crystal	space group	theory	theoretical direct band gap [eV]
K2LiMnCl5	Cmc21	hybrid DFT (HSE06)	5.39